Computed values

We ran LAK on r²SCAN geometries on an O atom (bonded to 1 In and 2 Ga; 3.31 Å from the defect) at an O vacancy holding two H (charge +2; as one H on metal and a hydroxyl; the missing O was bonded to 3 In and 1 Ga; nearest metals Ga at 1.9 Å, In at 2.3 Å, In at 2.4 Å, In at 2.6 Å and In at 3.5 Å) in amorphous InGaZnO4 of low density (5.53 g/cm³) (remark: such values missed their lab check; a learned potential made the glass; includes a lasting rearrangement of the glass) and found that its C_Q (e²qQ/h) of ¹⁷O is 4.20 MHz.